{"compound": "amorphous InGaZnO4 cooled from the melt at 270 K/ps", "system": "Zn atom (neighbours O at 1.83, 1.86 and 2.00 Å; nearest metal Ga at 3.02 Å; 4.0 Å from the defect) at an O vacancy (charge +1; the missing O was bonded to 1 Ga and 2 Zn; nearest metals Ga at 1.6 Å, Zn at 2.0 Å, Zn at 2.4 Å, Ga at 2.7 Å and Ga at 2.7 Å)", "method": "LAK on r²SCAN geometries", "remark": "a learned potential made the glass; this form is never the stable one in HSE06", "atomic s spin population ρ_s in the PAW sphere [electrons]": 0.005, "p spin population ρ_p inside the atom's PAW sphere [electrons]": 0.002, "d contribution to the atomic spin moment inside the PAW sphere [electrons]": 0.000}